{"compound": "Cu2Al2O5", "space_group": "P2/m", "method": "DFT (r2SCAN)", "formation enthalpy [eV atom⁻¹]": -2.15}
{"compound": "tetragonal CdAu₂SiTe₄", "space_group": "I4̄2m, no. 121", "method": "r²SCAN+rVV10", "formation enthalpy [eV atom⁻¹]": -0.10}
{"compound": "orthorhombic BaLa₂Re₄O₁₂", "space_group": "Amm2, no. 38", "method": "hybrid DFT (HSE06)", "formation enthalpy [eV atom⁻¹]": -2.17}
{"compound": "hexagonal ScPdGe", "space_group": "P6̄2m, no. 189", "method": "DFT (r2SCAN)", "formation enthalpy [eV atom⁻¹]": -0.97}
{"compound": "hexagonal SrMnWO₆", "space_group": "P6₃22, no. 182", "method": "r²SCAN+U", "formation enthalpy [eV atom⁻¹]": -2.46}
{"compound": "hexagonal Be₃ScN₃", "space_group": "P6₃/mmc, no. 194", "method": "DFT (r2SCAN)", "formation enthalpy [eV atom⁻¹]": -1.41}
{"compound": "tetragonal NiAlTaO₆", "space_group": "P4₂nm, no. 102", "method": "r²SCAN+U", "formation enthalpy [eV atom⁻¹]": -2.35}
{"compound": "monoclinic SiO", "space_group": "C2, no. 5", "method": "DFT (r2SCAN)", "formation enthalpy [eV atom⁻¹]": -2.21, "expt.": "SiO (amorphous): formation enthalpy = -103 kcal/mol"}
{"compound": "Co2SnO5", "space_group": "C2/c", "system": "no spin", "method": "r²SCAN+U+rVV10", "formation enthalpy [eV atom⁻¹]": -1.41}
{"compound": "rhombohedral Li₂CoCrO₄", "space_group": "R3̄m, no. 166", "method": "r²SCAN+U", "formation enthalpy [eV atom⁻¹]": -2.05}
{"compound": "orthorhombic CrVO₄", "space_group": "Cmm2, no. 35", "method": "r²SCAN+U", "formation enthalpy [eV atom⁻¹]": -2.33}
{"compound": "Zn2SnO3(CO3)", "space_group": "P-1", "method": "r²SCAN+rVV10", "formation enthalpy [eV atom⁻¹]": -1.65}
{"compound": "monoclinic Al₂SiO₅", "space_group": "C2/m, no. 12", "method": "DFT (r2SCAN)", "formation enthalpy [eV atom⁻¹]": -3.02, "expt.": "Al2SiO5 (sillimanite, Pnma): formation enthalpy = -2587.8 kJ/mol (298 K)"}
{"compound": "orthorhombic antiperovskite Ba₃SiO", "method": "r²SCAN+rVV10", "formation enthalpy [eV atom⁻¹]": -1.45}
{"compound": "LaTh3Cr8Si8", "space_group": "P4/mmm", "method": "DFT (PBEsol)", "formation enthalpy [eV atom⁻¹]": -0.45}
{"compound": "orthorhombic MgMo₂O₅", "space_group": "Cmcm, no. 63", "method": "r²SCAN+U", "formation enthalpy [eV atom⁻¹]": -2.21}
{"compound": "ZrMoMn", "space_group": "Imma", "method": "DFT (r2SCAN)", "formation enthalpy [eV atom⁻¹]": -0.11}
{"compound": "LiNbO3-type MgSiO₃", "method": "DFT (r2SCAN)", "formation enthalpy [eV atom⁻¹]": -2.85, "expt.": "MgSiO3 (I): formation enthalpy = -1548.9 kJ/mol (298.15 K, HF solution calorimetry)"}
{"compound": "Eu3Dy2Si3", "space_group": "P4/mbm", "method": "DFT (r2SCAN)", "formation enthalpy [eV atom⁻¹]": -0.63}
{"compound": "monoclinic SrLaFe₃O₇", "space_group": "P2₁, no. 4", "method": "hybrid DFT (HSE06)", "formation enthalpy [eV atom⁻¹]": -2.38}
{"compound": "orthorhombic Mg₄Ni₂TcO₈", "space_group": "Pmmn, no. 59", "method": "r²SCAN+U", "formation enthalpy [eV atom⁻¹]": -2.27}
{"compound": "orthorhombic TiW₂Ni", "space_group": "Pmma, no. 51", "method": "DFT (r2SCAN)", "formation enthalpy [eV atom⁻¹]": -0.20}
{"compound": "alpha-LiAlH4", "space_group": "P21/c", "method": "r²SCANh", "formation enthalpy [eV atom⁻¹]": -0.21, "expt.": "formation enthalpy = -113.4 kJ/mol"}
{"compound": "TiCd2", "space_group": "P6/mmm", "method": "optB86b-vdW", "formation enthalpy [eV atom⁻¹]": 0.07}